Compound  System  Theory  Remark  Result
A-type lanthanum oxide  Br on the O site (BrO), on the 1a site with 6 La + 6 O neighbours at a mean 2.94 Å  HSE06  this charge state isn't settled  shortest Br–La bond length, q = -1 2.93 angstrom; Br dopant offset from the lattice site at q = -1 0.00 angstrom
the gas-phase reaction Sc(Me-amd)3 → Sc(Me-amd)2(CH3) + CH3NCNCH3  Me-amd: N,N'-dimethylacetamidinate  RPBE//PBE0-D3(BJ)  not checked against measurements  enthalpy change for the reaction at 298 K 187.9 kJ/mol
wurtzite GaN with Gd on 8.33% of the cation sites  (0001) film at +3% biaxial strain, one quasi-random Ga44Gd4N48 cell, single domain  PBEsol  the same calculation in r2SCAN+rVV10 missed its lab check  d<sub>33</sub>,f along the film normal 5.38 pm/V
methylated amorphous SiO<sub>2</sub> as a model for SiOCH, with 2.8 Si–CH<sub>3</sub> nm⁻² and 1.4 OH nm⁻²  reaction O-H* + Ru(C6H6)(chd) → O-Ru(C6H6)(chd·H)* (Ru(C6H6)(chd) = (benzene)(1,3-cyclohexadiene)ruthenium), 1.45 nm² cell  r2SCAN+rVV10  one patch of a glass that a learned potential made; the slab may have a lower form  length of the new H-C bond in the product 1.09 angstrom; length of the new Ru-O bond in the product 2.11 angstrom